CF2 adsorption complex on clean Al(111), undissociated, 0.91 molecules/nm²; rev-vdW-DF2 (remark: at best metastable, as a reacted form is lower in r2SCAN+rVV10); d_min(C_ads-Al_surf) 2.09 Å
periodic (111) heterostructure of alternating SrTiO3 and SrZrO3 perovskite layers, alternating 1 and 1 cation layers, zero-stress cell, space group P21/c, pseudocubic axes a ≤ b ≤ c, single domain, 0 K, constant strain; DFT (LDA) (remark: the same calculation in r2SCAN+rVV10 missed its lab check; omits the quantum motion that keeps real SrTiO3 non-polar); minimum eigenvalue of the total (electronic + ionic) dielectric tensor 55.7; intermediate principal value of the static permittivity tensor 60.9; largest principal static dielectric constant 70.1